## RbNaLiTlF₆ [#15]
r²SCAN results
bulk modulus: 38 GPa

## Ir₂ZnB₂ (iridium zinc boride) [#139]
r²SCAN results
bulk modulus: 247 GPa

## Lu₂AgZn intermetallic [#225]
r²SCAN results
bulk modulus: 79 GPa

## CsOCN [#46]
r²SCAN results
bulk modulus: 19 GPa

## Cu2BeSiS4 [I-4]
r2SCAN+rVV10 results
bulk modulus: 97 GPa

## CsHf₈GaSi₅Te₂ [#38]
r2SCAN+rVV10 results
bulk modulus: 95 GPa

## CsPt₅₀ intermetallic [#87]
r²SCAN results
bulk modulus: 235 GPa

## GeSi₄H₂ [#164]
r2SCAN+D4 results
bulk modulus: 34 GPa

## Pd₁₇Tl₇ intermetallic [#123]
r²SCAN results
bulk modulus: 141 GPa

## Tl₄S₃ (thallium sulfide) [#62]
r²SCAN results
bulk modulus: 18 GPa

## CaSmSi₂ (calcium samarium silicide) [#59]
r²SCAN results
bulk modulus: 71 GPa

## Y2Pd2O7 [Fd-3m]
r2SCAN+rVV10 results
bulk modulus: 205 GPa

## SnGeO₄ [#109]
r²SCAN results
bulk modulus: 218 GPa

## Nb₄CrSb₄ (niobium chromium antimonide) [#87]
r²SCAN results
bulk modulus: 88 GPa

## PbGaF7 [Imma]
r²SCAN results
bulk modulus: 28 GPa

## Cs2TlAlF6 [Fm-3m]
r2SCAN+rVV10 results
bulk modulus: 48 GPa

## Rb₂BaSc₉Hf₆N₁₈ [#162]
r²SCAN results
bulk modulus: 183 GPa

## ZnAlSe₂ (zinc aluminum selenide) [#164]
r2SCAN+rVV10 results
bulk modulus: 37 GPa

## Rb2AgPbBiTe4 [P3m1]
r2SCAN+rVV10 results
bulk modulus: 31 GPa

## Y₂O₂Se [#164]
r2SCAN+rVV10 results
bulk modulus: 121 GPa

## Rb₄Sn₂Te₇ (rubidium tin telluride) [#15]
r2SCAN+rVV10 results
bulk modulus: 13 GPa

## Sc₃O₄F [#9]
r²SCAN results
bulk modulus: 149 GPa

## Li6Be2O5 [P-1]
r²SCAN results
bulk modulus: 82 GPa

## ZnGa₅ZrN₇ (zinc gallium zirconium nitride) [#4]
r²SCAN results
bulk modulus: 179 GPa